DFT results

Al2O3 on In0.5Ga0.5As(110), Ga atom (bonded to 3 As at 2.40 to 2.42 Å; 2.6 Å from the defect's centre; 1.4 Å into the In0.5Ga0.5As from the interface) at an As dangling bond (backed by two Ga and one In) with added F (charge 0; 0.9 Å into the In0.5Ga0.5As from the interface) in a stack; PBEsol ΔSCF on HSE06 geometries (remark: atoms' shifts narrowly missed their lab check; one small model of the interface; the alloy is an ordered stand-in); Ga 2p XPS peak shift towards higher binding energy from the mean peak position inside defect-free In₀.₅Ga₀.₅As: 0.42 eV; initial-state component of the Ga 2p binding-energy shift, referenced to the average peak position inside the pristine In₀.₅Ga₀.₅As: 0.39 eV; contribution of final-state effects to the gallium 2p XPS peak shift from the mean position inside the In₀.₅Ga₀.₅As without the defect: 0.03 eV
SiO₂/GaN (polar faces), Ga atom (bonded to 2 N at 2.14 to 2.17 Å with an angle of 96°; 2.3 Å from the defect's centre; 0.2 Å into the GaN from the interface at the Ga face (0001) of GaN) at an N vacancy (charge -1; 1.3 Å into the GaN from the interface at the Ga face (0001) of GaN) in a stack; PBEsol ΔSCF on HSE06 geometries (remark: atoms' shifts narrowly missed their lab check; one small model of the interface; atoms move off their sites); XPS binding-energy shift of Ga 2p from the same atom's defect-free value: -1.80 eV; Ga 2p binding-energy shift excluding final-state screening, vs. the same atom with no defect: -1.68 eV; Ga 2p chemical shift due to final-state effects, relative to the same atom in the defect-free system: -0.12 eV
Ga-Zn-O in the amorphous phase (Ga:Zn at. ratio 5:1), Ga atom (neighbours O at 1.92, 1.96, 1.99 and 2.06 Å; H at 1.60 Å; nearest metal Ga at 2.87 Å; 1.6 Å from the defect) at interstitial H (charge -1; as H on metal; nearest metals Ga at 1.6 Å, Zn at 2.0 Å, Ga at 3.1 Å, Zn at 3.1 Å and Zn at 3.2 Å); LAK ΔSCF on r²SCAN geometries (remark: not checked against measurements; a learned potential made the glass; usually not the lowest form at this charge; includes a lasting rearrangement of the glass; without the cell's charged background, about 0.2 eV higher per unit of positive charge); ΔBE(Ga 2p) relative to the Ga mean in the defect-free film: -0.32 eV
amorphous In-Ga-Zn oxide (In:Ga:Zn = 4:2:3), nearest metal to an H on metal at an O vacancy holding one H (charge -1; with two electrons trapped on metals); HSE06 ΔSCF on r²SCAN geometries (remark: not checked against measurements; a learned potential made the glass; without the cell's charged background, about 0.2 eV higher per unit of positive charge; some sites may ionize in a larger cell; some sites include a lasting rearrangement of the glass; most sites are probably less stable than at charge +1); Ga 2p BE shift vs. the defect-free film's Ga mean (average of 8 Ga sites): 0.04 eV; ΔEB(Ga 2p) relative to the Ga average in the defect-free film (minimum of 8 Ga sites): -0.57 eV; highest gallium 2p binding-energy shift among the 8 sites occupied by gallium, with that element's mean in the defect-free film taken as zero: 0.22 eV
amorphous HfO₂ on an amorphous InGaZn₄O₇ substrate, Ga atom (bonded to 3 O at 1.92 to 1.99 Å and 1 Hf at 3.13 Å; 1.5 Å from the defect's centre; 0.5 Å into the amorphous InGaZn4O7 from the interface) at an O vacancy (charge 0; 0.6 Å into the amorphous InGaZn4O7 from the interface) in a stack; PBEsol ΔSCF on HSE06 geometries (remark: atoms' shifts narrowly missed their lab check; one small model of the interface); XPS binding-energy shift of Ga 2p from the same atom's defect-free value: -0.65 eV; Ga 2p binding-energy shift excluding final-state screening, vs. the same atom with no defect: 0.03 eV; Ga 2p chemical shift due to final-state effects, relative to the same atom in the defect-free system: -0.68 eV
AlN, Ga dopant on an Al site next to a S dopant on a N site (GaAl–SN), charge +1, atom: Ga with 3 N at 1.90 to 1.91 Å and 1 S at 2.23 Å, part of the defect; r²SCAN ΔSCF (remark: such values missed their lab check, which had only other elements); Ga 2p BE shift referenced to the gallium-on-aluminum defect with charge 0: 0.77 eV; initial-state contribution to the Ga 2p core-level shift relative to substitutional Ga on the Al site in charge state 0: 0.91 eV; final-state component of the Ga 2p CLS (vs. Ga_Al with q = 0): -0.14 eV
zinc-blende GaAs (F-43m), Ga on As's site next to Te on As's site, charge -1, atom: Ga with 4 Ga at 2.35 to 2.36 Å, part of the defect; HSE06 ΔSCF on r²SCAN geometries (remark: such values missed their lab check, which had only other elements; one k-point can split like atoms by about 0.3 eV); Ga 2p XPS chemical shift relative to the defect-free host: -2.05 eV
amorphous InGaZnO_x (In/Ga/Zn molar ratio 1/4/1), Ga atom (neighbours O at 1.79, 1.80, 1.89 and 1.91 Å; nearest metal In at 2.80 Å; 2.71 Å from the defect) at an O vacancy (charge +2; the missing O was bonded to 3 Ga; nearest metals Ga at 2.4 Å, Ga at 2.7 Å, Ga at 2.9 Å, Ga at 3.3 Å and Ga at 3.5 Å); LAK ΔSCF on r²SCAN geometries (remark: not checked against measurements; a learned potential made the glass; without the cell's charged background, about 0.2 eV higher per unit of positive charge); ΔBE(Ga 2p) relative to the Ga mean in the defect-free film: 0.38 eV
InGaZnO₄ (amorphous), Ga atom (neighbours O at 1.83, 1.86 and 1.88 Å; H at 1.56 Å; nearest metal Ga at 2.93 Å; 1.56 Å from the defect) at an O vacancy holding one H (charge -1; as H on metal; the missing O was bonded to 1 In, 2 Ga and 1 Zn; nearest metals Ga at 1.5 Å, Zn at 1.7 Å, In at 2.4 Å, Ga at 2.5 Å and Ga at 2.9 Å); HSE06 ΔSCF on r²SCAN geometries (remark: not checked against measurements; a learned potential made the glass; it may ionize in a larger cell; metals trap two of the electrons, and in HSE06 such forms are almost never as stable as charge +1; without the cell's charged background, about 0.2 eV higher per unit of positive charge); ΔBE(Ga 2p) relative to the Ga mean in the defect-free film: -0.67 eV
In-Ga-O in the amorphous phase (In:Ga at. ratio 1:5), Ga atom (neighbours O at 1.82, 1.87 and 1.87 Å; H at 1.53 Å; nearest metal Ga at 3.13 Å; 1.53 Å from the defect) at interstitial H (charge -1; as H on metal; nearest metals Ga at 1.5 Å, In at 2.2 Å, Ga at 2.7 Å, Ga at 3.1 Å and Ga at 3.2 Å); HSE06 ΔSCF on r²SCAN geometries (remark: not checked against measurements; a learned potential made the glass; usually not the lowest form at this charge; without the cell's charged background, about 0.2 eV higher per unit of positive charge); ΔBE(Ga 2p) relative to the Ga mean in the defect-free film: -0.08 eV
In-Ga-O in the amorphous phase (In:Ga at. ratio 2:1), Ga atom (with a share of the trapped electrons; neighbours O at 1.90, 1.92 and 1.92 Å; nearest metal Ga at 2.60 Å; 2.77 Å from the defect) at an O vacancy holding one H (charge -1; as H on metal; the missing O was bonded to 1 In and 2 Ga; nearest metals Ga at 1.8 Å, Ga at 2.0 Å, In at 2.4 Å, Ga at 2.8 Å and In at 3.1 Å); HSE06 ΔSCF on r²SCAN geometries (remark: not checked against measurements; a learned potential made the glass; it may ionize in a larger cell; metals trap two of the electrons, and in HSE06 such forms are almost never as stable as charge +1; without the cell's charged background, about 0.2 eV higher per unit of positive charge); ΔBE(Ga 2p) relative to the Ga mean in the defect-free film: -0.54 eV
Si₃N₄/GaN (polar faces), Ga atom (bonded to 3 N at 1.98 to 2.06 Å and 1 Ga at 2.61 Å; 1.8 Å from the defect's centre; 6.1 Å into the GaN from the interface at the Ga face (0001) of GaN) at an N vacancy (charge -1; 6.0 Å into the GaN from the interface at the N face (000-1) of GaN) in a stack; PBEsol ΔSCF on HSE06 geometries (remark: atoms' shifts narrowly missed their lab check; one small model of the interface); XPS binding-energy shift of Ga 2p from the same atom's defect-free value: -0.86 eV; Ga 2p binding-energy shift excluding final-state screening, vs. the same atom with no defect: -0.33 eV; Ga 2p chemical shift due to final-state effects, relative to the same atom in the defect-free system: -0.53 eV
GaP, Ir dopant on a Ga site (IrGa), charge +2, atom: Ga with 4 P at 2.35 to 2.43 Å, 3.9 Å from the defect; PBEsol ΔSCF on r²SCAN geometries (remark: such values missed their lab check, which had only other elements; one k-point can split like atoms by about 0.3 eV); Ga 2p XPS chemical shift relative to the defect-free host: 0.43 eV
In-Ga-O in the amorphous phase (In:Ga at. ratio 1:1), Ga atom (with a share of the trapped electrons; neighbours O at 1.85 and 1.88 Å; H at 1.60 Å; nearest metal In at 2.57 Å; 1.27 Å from the defect) at an O vacancy with one H 2.4 Å away (charge -1; as H on metal; the missing O was bonded to 1 In and 2 Ga; the metals nearest to the vacant site are Ga at 1.3 Å, In at 1.9 Å, Ga at 2.2 Å, Ga at 3.6 Å and In at 3.6 Å); HSE06 ΔSCF on r²SCAN geometries (remark: not checked against measurements; a learned potential made the glass; metals trap two of the electrons, and in HSE06 such forms are almost never as stable as charge +1; without the cell's charged background, about 0.2 eV higher per unit of positive charge); ΔBE(Ga 2p) relative to the Ga mean in the defect-free film: -0.74 eV
Ga-Zn-O in the amorphous phase (Ga:Zn at. ratio 1:5), nearest metal to an H on metal at an O vacancy holding one H (charge -1; with two electrons trapped on metals); LAK ΔSCF on r²SCAN geometries (remark: not checked against measurements; a learned potential made the glass; without the cell's charged background, about 0.2 eV higher per unit of positive charge; some sites may ionize in a larger cell; most sites are probably less stable than at charge +1); Ga 2p BE shift vs. the defect-free film's Ga mean (average of 4 Ga sites): -0.06 eV; ΔEB(Ga 2p) relative to the Ga average in the defect-free film (minimum of 4 Ga sites): -0.37 eV; highest gallium 2p binding-energy shift among the 4 sites occupied by gallium, with that element's mean in the defect-free film taken as zero: 0.47 eV
Ga-Zn-O in the amorphous phase (Ga:Zn at. ratio 2:1), Ga atom (with a share of the trapped electrons; neighbours O at 1.87, 1.91 and 1.91 Å; nearest metal Ga at 2.52 Å; 2.47 Å from the defect) at interstitial H (charge -1; as a hydroxyl; nearest metals Zn at 2.3 Å, Ga at 2.5 Å, Ga at 3.1 Å, Zn at 3.4 Å and Ga at 3.4 Å); r²SCAN ΔSCF (remark: not checked against measurements; a learned potential made the glass; metals trap two of the electrons; without the cell's charged background, about 0.2 eV higher per unit of positive charge); ΔBE(Ga 2p) relative to the Ga mean in the defect-free film: -0.63 eV
GaN, K dopant on a Ga site (KGa), charge -2, atom: Ga with 4 N at 1.86 to 1.98 Å, 3.2 Å from the defect; PBEsol ΔSCF on r²SCAN geometries (remark: such values missed their lab check, which had only other elements); Ga 2p XPS chemical shift relative to the defect-free host: -0.94 eV
amorphous Ga2O3, Ga atom (neighbours O at 1.92, 1.93, 2.00 and 2.09 Å; H at 1.56 Å; nearest metal Ga at 2.92 Å; 1.56 Å from the defect) at an O vacancy with one H 3.0 Å away (charge -1; as H on metal; the missing O was bonded to 3 Ga; the metals nearest to the vacant site are Ga at 1.0 Å, Ga at 1.8 Å, Ga at 2.5 Å, Ga at 3.0 Å and Ga at 3.2 Å); HSE06 ΔSCF on r²SCAN geometries (remark: not checked against measurements; a learned potential made the glass; metals trap two of the electrons; includes a lasting rearrangement of the glass; without the cell's charged background, about 0.2 eV higher per unit of positive charge); ΔBE(Ga 2p) relative to the Ga mean in the defect-free film: -0.77 eV
amorphous InGaZnO_x (In/Ga/Zn molar ratio 1/3/2), Ga atom (neighbours O at 1.91, 1.91, 1.99, 2.06 and 2.12 Å; H at 1.88 Å; nearest metal Zn at 2.86 Å; 1.88 Å from the defect) at interstitial H (charge -1; as H on metal; nearest metals In at 1.9 Å, Ga at 1.9 Å, Zn at 2.0 Å, Ga at 3.1 Å and Ga at 3.3 Å); HSE06 ΔSCF on r²SCAN geometries (remark: not checked against measurements; a learned potential made the glass; usually not the lowest form at this charge; without the cell's charged background, about 0.2 eV higher per unit of positive charge); ΔBE(Ga 2p) relative to the Ga mean in the defect-free film: -0.29 eV
In-Ga-O in the amorphous phase (In:Ga at. ratio 1:2), Ga atom (neighbours O at 1.85, 1.85 and 1.89 Å; H at 1.55 Å; nearest metal Ga at 3.00 Å; 1.55 Å from the defect) at interstitial H (charge -1; as H on metal; nearest metals Ga at 1.5 Å, In at 2.7 Å, Ga at 2.8 Å, Ga at 3.5 Å and Ga at 3.6 Å); LAK ΔSCF on r²SCAN geometries (remark: not checked against measurements; a learned potential made the glass; usually not the lowest form at this charge; includes a lasting rearrangement of the glass; without the cell's charged background, about 0.2 eV higher per unit of positive charge); ΔBE(Ga 2p) relative to the Ga mean in the defect-free film: -0.45 eV
amorphous InGaZnO_x (In/Ga/Zn molar ratio 5/1/3), Ga atom (with a share of the trapped electrons; neighbours O at 1.95, 1.98, 2.05 and 2.15 Å; nearest metal Zn at 2.75 Å; 1.56 Å from the defect) at an O vacancy with one H 3.0 Å away (charge -1; as H on metal; the missing O was bonded to 1 Ga and 2 Zn; the metals nearest to the vacant site are Ga at 1.6 Å, Zn at 1.7 Å, Zn at 2.0 Å, Zn at 3.0 Å and Zn at 3.2 Å); HSE06 ΔSCF on r²SCAN geometries (remark: not checked against measurements; a learned potential made the glass; it may ionize in a larger cell; metals trap two of the electrons, and in HSE06 such forms are almost never as stable as charge +1; without the cell's charged background, about 0.2 eV higher per unit of positive charge); ΔBE(Ga 2p) relative to the Ga mean in the defect-free film: -0.19 eV
amorphous InGaZnO_x (In/Ga/Zn molar ratio 2/3/1), Ga atom (neighbours O at 1.77, 1.83, 1.86 and 1.88 Å; nearest metal Ga at 3.03 Å; 2.3 Å from the defect) at interstitial H (charge +1; as a hydroxyl; nearest metals Ga at 2.3 Å, Zn at 2.5 Å, In at 2.6 Å, Ga at 3.0 Å and In at 3.2 Å); LAK ΔSCF on r²SCAN geometries (remark: not checked against measurements; a learned potential made the glass; without the cell's charged background, about 0.2 eV higher per unit of positive charge); ΔBE(Ga 2p) relative to the Ga mean in the defect-free film: 0.07 eV
Al₀.₂₅Ga₀.₇₅N/GaN(0001) with the Al₀.₂₅Ga₀.₇₅N coherently strained to the substrate, Ga atom (bonded to 4 N at 1.95 to 1.96 Å; 3.4 Å from the defect's centre; 4.2 Å into the Al0.25Ga0.75N from the interface at the Ga face (0001) of GaN) (the higher in binding energy of 2 such) at interstitial H (charge +1; 5.3 Å into the Al0.25Ga0.75N from the interface at the Ga face (0001) of GaN) in a stack; HSE06 ΔSCF (remark: atoms' shifts narrowly missed their lab check; one small model of the interface; the alloy is an ordered stand-in); XPS binding-energy shift of Ga 2p from the same atom's defect-free value: 0.32 eV
amorphous InGaZnO_x (In/Ga/Zn molar ratio 1/3/6), Ga atom (neighbours O at 1.83, 1.85 and 1.85 Å; H at 1.58 Å; nearest metal Zn at 2.95 Å; 1.58 Å from the defect) at interstitial H (charge -1; as H on metal; nearest metals Ga at 1.6 Å, Ga at 2.0 Å, Ga at 2.9 Å, In at 3.0 Å and Zn at 3.3 Å); HSE06 ΔSCF on r²SCAN geometries (remark: not checked against measurements; a learned potential made the glass; usually not the lowest form at this charge; without the cell's charged background, about 0.2 eV higher per unit of positive charge); ΔBE(Ga 2p) relative to the Ga mean in the defect-free film: -0.43 eV
amorphous InGaZnO_x (In/Ga/Zn molar ratio 10/1/1), Ga atom (with a share of the trapped electrons; neighbours O at 1.89, 1.89 and 1.94 Å; nearest metal In at 2.81 Å; 1.58 Å from the defect) at an O vacancy with one H 2.5 Å away (charge -1; as H on metal; the missing O was bonded to 3 In and 1 Ga; the metals nearest to the vacant site are Ga at 1.6 Å, In at 2.1 Å, In at 2.2 Å, In at 2.4 Å and In at 3.6 Å); LAK ΔSCF on r²SCAN geometries (remark: not checked against measurements; a learned potential made the glass; the structure isn't a minimum in HSE06; metals trap two of the electrons, and in HSE06 such forms are almost never as stable as charge +1; without the cell's charged background, about 0.2 eV higher per unit of positive charge); ΔBE(Ga 2p) relative to the Ga mean in the defect-free film: -0.43 eV
amorphous InGaZnO_x (In/Ga/Zn molar ratio 1/1/2), Ga atom (with a share of the trapped electrons; neighbours O at 1.89, 1.90 and 1.91 Å; nearest metal In at 2.66 Å; 1.63 Å from the defect) at an O vacancy holding one H (charge -1; as H on metal; the missing O was bonded to 1 In, 1 Ga and 2 Zn; nearest metals In at 1.6 Å, Ga at 1.6 Å, Zn at 2.5 Å, Ga at 2.9 Å and Zn at 2.9 Å); HSE06 ΔSCF on r²SCAN geometries (remark: not checked against measurements; a learned potential made the glass; metals trap two of the electrons, and in HSE06 such forms are almost never as stable as charge +1; without the cell's charged background, about 0.2 eV higher per unit of positive charge); ΔBE(Ga 2p) relative to the Ga mean in the defect-free film: -0.59 eV
amorphous In-Ga-Zn oxide (In:Ga:Zn = 5:1:6), Ga atom (neighbours O at 1.83, 1.86 and 1.88 Å; H at 1.57 Å; nearest metal In at 3.05 Å; 1.57 Å from the defect) at an O vacancy with one H 3.2 Å away (charge -1; as H on metal; the missing O was bonded to 1 In, 1 Ga and 1 Zn; the metals nearest to the vacant site are In at 1.7 Å, In at 2.0 Å, In at 2.3 Å, Zn at 2.3 Å and Zn at 3.7 Å); r²SCAN ΔSCF (remark: not checked against measurements; a learned potential made the glass; the structure isn't a minimum in HSE06; metals trap two of the electrons, and in HSE06 such forms are almost never as stable as charge +1; without the cell's charged background, about 0.2 eV higher per unit of positive charge); ΔBE(Ga 2p) relative to the Ga mean in the defect-free film: 0.00 eV